Computed values

Task: estimate the TM result for Si substituting for Al (2-fold site) in RuAl5 (space group I4/mcm) (2.5% Si).
Answer: DOS within ~0.4 eV of EF 0.437 states/eV per atom

Task: estimate the SevenNet-l3i5 (machine-learned potential) result for ordered Nb3Se0.75S0.25 (space group Fm-3, #202).
Answer: polycrystalline transverse sound velocity 2.595 km s⁻¹ and θD^el 339.2 K

Task: estimate the LDA result for palladium at the silver position in AgC4N3 (space group Ima2, #46) (sublattice concentration 1/4).
Answer: cell spin magnetic moment 0.999 μB and largest atomic spin magnetic moment 0.591 μB

Task: estimate the HSE result for Si substituting for Ga (next to 4 Sb) in InGa3P2Sb2 (space group P-4m2) (1 in 12).
Answer: calculated max. energy gap near EF 0.630 eV and calculated energy gap between occupied and unoccupied states 0.000 eV

Q: What does HSE give for CoFe4NiPd2 (space group I4/mmm, #139)?
A: The calculated energy gap is 0.00 eV.

Task: estimate the r2SCAN+D3(BJ) result for a (010)-oriented double perovskite IrLa2O6Zn surface (t_film = 8.6 Å).
Answer: ionization energy 4.67 eV

Task: estimate the r²SCAN result for hydrogen at the nitrogen position (site 1 of 7) in N7NbTi3Zr3 (space group Cm, #8) (sublattice concentration 1/21).
Answer: substitutional energy 2.79 eV

Task: estimate the HISS result for a (100)-oriented ordered MgS0.8Se0.2 surface (space group I4/mmm, #139) (t_film = 7.4 Å).
Answer: ionization energy 5.50 eV

Task: estimate the HSE06+D3(BJ) result for Pb substituting for Bi (6-fold site) in BiSbTe3 (space group Pmn21) (1 in 8).
Answer: calculated max. energy gap near EF 0.725 eV and calculated energy gap between occupied and unoccupied states 0.000 eV

Q: What does r2SCAN+SOC give for zinc at the aluminum position in Al2GaHf (space group I4/mmm, #139) (sublattice concentration 1/18)?
A: The DOS within ~0.4 eV of EF is 0.304 states/eV per atom.

Q: What does r²SCAN give for a (100)-oriented Ni5V surface (space group Cmmm, #65) (t_film = 7.0 Å)?
A: The nearest-neighbor distance averaged over all atoms is 2.379 Å, the slab thickness between the outermost nuclei is 5.219 Å and the closest atom–atom distance is 2.364 Å.

Q: What does PET-OMat-S (machine-learned potential) give for a neutral sulfur-on-phosphorus antisite defect in NiPS (space group Pca21, #29) (supercell size: 24 atoms, reference: pure elements)?
A: The defect formation energy is 0.54 eV.